DFT results

Crystal  Space group  Case  Functional  Remark  Result
ZrCo6Ge6  P6/mmm  r2SCAN structure  PBEsol + Boltzmann transport with a constant mean free path  not checked against measurements  transverse ordinary magnetoresistance Δρ/ρ_0 (three-axis mean, B × mean free path = 100 T·nm) 1.8 %; transverse ordinary magnetoresistance Δρ/ρ_0 (three-axis mean, B × mean free path = 1000 T·nm) 44 %; ordinary (orbital) longitudinal magnetoresistance averaged over three axes at a field–mean-free-path product of 100 T nm 0.62 %; ordinary (orbital) longitudinal magnetoresistance averaged over three axes at a field–mean-free-path product of 1000 T nm 14 %
α-quartz SiO2  P3221  F on O's site next to interstitial H, in its lowest form at each charge  DFT (r2SCAN)  the pair may not be bound; not checked against measurements  (2+/0) charge transition level above the VBM 2.08 eV; pressure coefficient of ε(+2/0) − E_V 101 meV/GPa; pressure coefficient of the (+2/0) transition level relative to the conduction band, as depth below the CBM -8 meV/GPa
gas-phase dissociative electron attachment e⁻ + Mo(MeCp)(CO)(NO) → Mo(MeCp)(NO)⁻ + CO  -  -  B2GP-PLYP-D3(BJ)//ωB97X-D3(BJ)  not checked against measurements; the double hybrid and the other functionals disagree; spin-contaminated  reaction threshold energy from thermochemistry at 0 K 1.82 eV
HfO2(-111) (monoclinic phase, bare surface)  -  etch step CF3I(g) → CF3 (on 1 Hf and 1 O) + I (on 2 Hf) (CF3I breaking its C-I bond), 1.31 nm² cell  ωB97M-V//r2SCAN+rVV10  not checked against measurements  E_ads before reaction (negative = bound) -0.73 eV; reaction energy relative to the separated reactants -3.20 eV
3C-SiC  #216  substitutional boron impurity at the carbon site, charge -1, no free-carrier scattering, 1e20 defects/cm³  PBEsol (partly with r2SCAN force constants) + T-matrix and Boltzmann transport  the same calculation in r2SCAN missed its lab check on dopants that give free carriers; the defect's scattering is probably a little low; the change in the bonds probably reaches beyond the atoms calculated  loss of lattice thermal conductivity (LTC) at room temperature 12 %; additional thermal resistivity at room temperature 0.27 m K/kW
regular O atom near the interface of amorphous Al2O3 on β-Ga2O3(-201)  -  5.4 Å into the amorphous Al2O3 from interface 2, total charge +1, reaction: O-H → H on another O, sought towards the channel's middle  HISS  one path at one site in one model; the reactants have a lower arrangement; not checked against measurements  forward activation energy 0.70 eV
AlN(0001), with NH2 on three in four of the top Al atoms and NH3 on the rest  -  band of the less bonded N-H stretch of hydrogen-bonded NH2 bonded to Al (3 modes per cell), 1.0 nm² cell  DFT (PBEsol)  the slab has an unscreened polarization field  average interatomic distance in the bonds that stretch 1.026 angstrom
NiAs-type IrSn  -  -  TASK  not checked against measurements  ballistic-limit conductance per cross-sectional area, current crossing the (0001) plane 0.606 ×10¹⁵ S/m²; ballistic-limit conductance per cross-sectional area, current crossing the (10-10) plane 0.729 ×10¹⁵ S/m²; ballistic-limit conductance per cross-sectional area, current crossing the (11-20) plane 0.716 ×10¹⁵ S/m²; ballistic-limit conductance per cross-sectional area, current crossing the (10-11) plane 0.684 ×10¹⁵ S/m²; orientation-averaged ballistic conductance per unit area 0.671 ×10¹⁵ S/m²
Ir(111), with a quarter layer of O in fcc hollows (2×2)  -  F atom (bonded to Ir of the surface) of reacted CF2 (split into CF (on Ir and O) and F (on Ir)), coverage 0.98 per nm²  r2SCAN on r2SCAN+rVV10 geometries  other products may be lower  ground-state Bader charge of F -0.58 e; Bader atomic charge q(F) in the core-hole final state, hole charge counted 0.01 e; increase in the adsorbate's Bader electron population with the core hole (an overestimate of the charge transfer) 0.47
bare Cu(100)  -  C atom (in C3H9Si; bonded to 3 H and Si; one of 3 alike) of the adsorbed product of the step SiMe3(NMe2) → SiMe3* + NMe2*, coverage 0.99 per nm²  RPBE ΔSCF on r2SCAN+rVV10 geometries  its lab check passed, but had no case like this; the product may have lower forms  Fermi-referenced C 1s XPS binding energy calibrated to a single measured peak 283.80 eV
bixbyite In2O3  #206  native oxygen interstitial, in its lowest form at each charge  DD-r2SCAN  the supercell may bias an open shell's anisotropy; not checked against measurements  lowest eigenvalue of the elastic dipole tensor in charge state +1, with the Fermi level at the VBM (positive for lattice expansion) 7.7 eV; P_2 (principal elastic dipole components ordered P_1 ≤ P_2 ≤ P_3, positive = expansive), q = +1, E_F = E_VBM 9.3 eV; maximum principal elastic dipole, charge +1, E_F − E_VBM = 0 (positive for expansion) 15.2 eV
uncovered (110) face of tungsten  -  O atom (in C5O5W; bonded to C, and to 2 W of the surface) of reacted W(CO)6 (split into C5O5W (on W) and CO (on W)), coverage 0.88 per nm²  r2SCAN ΔSCF on r2SCAN+rVV10 geometries  its lab check passed, but had no case like this; other products may be lower  Fermi-referenced O 1s XPS binding energy calibrated to a single measured peak 531.32 eV
Ga1 N1  -  pair made of a substitutional boron impurity at the gallium site and a native nitrogen interstitial, in its lowest form at each charge  DD-r2SCAN  not checked against measurements  lowest eigenvalue of the elastic dipole tensor in charge state +1, with the Fermi level at the VBM (positive for lattice expansion) -6.6 eV; P_2 (principal elastic dipole components ordered P_1 ≤ P_2 ≤ P_3, positive = expansive), q = +1, E_F = E_VBM -4.0 eV; maximum principal elastic dipole, charge +1, E_F − E_VBM = 0 (positive for expansion) 10.2 eV
diamond cubic Si  Fd-3m  interstitial C next to interstitial O, charge 0, Cs symmetry, local vibrational mode: the highest of 5  DFT (r2SCAN)  -  harmonic wavenumber 1132 cm^-1; harmonic frequency calculated in the 64-atom host supercell with one k-point 1140 cm^-1; harmonic wavenumber ν̃ with the defect's carbon-12 atom replaced by carbon-13 1094 cm^-1; harmonic frequency with one ²⁸Si atom 1.78 Å from the defect's C replaced by ³⁰Si 1129 cm^-1
an adlayer of C6H6 on Si-terminated Mo5Si3(110)  -  1.68 nm² cell  rev-vdW-DF2  not checked against measurements  average binding energy per adsorbate at 4.2 per nm², with negative meaning bound -0.53 eV
O1 Zn1  -  substitutional gold impurity at the zinc site, charge -1, atom: Zn with 4 O at 1.90 to 2.02 Å, 3.9 Å from the defect  r2SCAN ΔSCF  such values missed their lab check, which had only other elements  Zn 2p core-level binding energy shift from the defect-free crystal -0.62 eV; initial-state contribution to the Zn 2p core-level shift relative to the perfect crystal -0.59 eV; final-state term of the Zn 2p CLS (referenced to the defect-free bulk) -0.03 eV
wurtzite GaN alloyed with Ca and Ta at 16.7% and 8.33% of the cation sites, respectively  -  stress-free, one quasi-random Ga36Ca8Ta4N48 cell  DFT (r2SCAN)  the same calculation in r2SCAN+rVV10 missed its lab check  high-frequency dielectric constant perpendicular to the c axis 5.75; extraordinary component of the high-frequency dielectric tensor, E ∥ c 5.85
beta-Si3N4  #176  iron interstitial, charge +2, spin 2, about Ci symmetry  hybrid DFT (HSE06)  -  net unpaired spin on all iron atoms combined 3.73 electrons; net unpaired spin on all nitrogen atoms combined 0.26 electrons; net unpaired spin on all silicon atoms combined 0.01 electrons
gaseous HfOBr  -  name: bromooxohafnium  ωB97X-D3(BJ)  -  ZPE 0.086 eV
gaseous GeH2I  -  name: iodogermyl radical  ωB97X-D3(BJ)  -  distance from central Ge to ligand H 1.541 angstrom; d(Ge–I) 2.483 angstrom; angle subtended at Ge by two H atoms 111 deg; angle H-Ge-I 108 deg
amorphous In-Ga-Zn oxide (In:Ga:Zn = 1:4:1)  -  O atom (bonded to 1 In, 1 Ga and 2 Zn; 3.59 Å from the defect) at an O vacancy holding one H (charge -1; as H on metal; the missing O was bonded to 1 In and 2 Ga; nearest metals Ga at 1.4 Å, In at 1.9 Å, Ga at 2.1 Å, In at 3.4 Å and Ga at 3.5 Å)  HSE06 on r2SCAN geometries  such values missed their lab check; a learned potential made the glass; metals trap two of the electrons, and in HSE06 such forms are almost never as stable as charge +1  ¹⁷O quadrupolar coupling constant C_Q -3.62 MHz
Ta  #229  Cu in solid solution  optB86b-vdW on r2SCAN geometries  the same calculation in r2SCAN missed its lab check on differences between solutes  equilibrium vacancy-mechanism diffusion activation energy Q, measured from its lowest-energy site 3.79 eV
amorphous In-Ga-O with In:Ga = 3:1  -  O atom (neighbours In at 2.05 Å (which has 5 O), In at 2.11 Å (6 O), In at 2.15 Å (6 O)), defect-free, quenched sample 1, 1 eV broadening, energy scale calibrated to ZnO's measured peak  r2SCAN with a full core hole  not checked against measurements; a learned potential made the glass  O K-edge XAS peak cross-section (1st of 4 peaks) 1.40 Mb; O K-edge absorption cross section at the 2nd of 4 peaks 0.58 Mb; O K-edge absorption cross section at the 3rd of 4 peaks 0.54 Mb; oxygen K-edge X-ray absorption cross section at peak 4 of 4 0.44 Mb
wurtzite GaN alloyed with Zn and Sn at 12.5% and 12.5% of the cation sites, respectively  -  stress-free, one quasi-random Ga36Zn6Sn6N48 cell  hybrid DFT (HSE06)  not checked against measurements  lattice parameter a 3.236 angstrom; unit-cell dimension along the c axis 5.247 angstrom